HSE run on MgF2(0 1 0) slab (space group Pbcn), slab thickness = 5.6 Å finished: mean nearest-neighbour distance = 1.903 Å, geometric slab thickness excluding atomic radii = 4.335 Å, minimum distance between any two atoms = 1.889 Å
PBEsol+DMFT run on gamma2-Al8Mn5, substitutional Ti impurity at the Al site (next to 8 Al and 3 Mn), 1/16 substitution finished: maximum long-time d-shell magnetic moment in the paramagnetic phase = 2.014 μ_B, maximum equal-time d-shell moment = 2.731 μ_B
GGA-PBEsol run on Al2Cu3Y (space group Cmcm), substitutional La impurity at the Y site, 1/4 substitution finished: ΔE_sub = -0.10 eV
HISS run on fergusonite NbGdO4, substitutional Ru impurity at the Nb site, 1/4 substitution finished: maximum spin magnetic moment on a single atom = 6.941 μ_B
GGA-PBEsol run on ZrV4IrGa2 (space group I4/mmm) finished: density of states within about 0.4 eV of the Fermi energy = 1.106 states/eV per atom, mixing energy relative to Zr5IrGa2 and V5IrGa2 in the I4/mmm structure = 85.68 meV per atom
r²SCAN run on CuTi4Se8 (space group I-4m2) finished: density of states within about 0.4 eV of the Fermi energy = 0.521 states/eV per atom
HSE run on Sn2Ga3PtCa3 (space group P31m) finished: density of states within about 0.4 eV of the Fermi energy = 0.299 states/eV per atom
GGA-PBEsol run on In3Cu2RhMg3, (10-10) slab, ~13 Å thick, indexed on the ordered crystal's axes finished: work function = 4.11 eV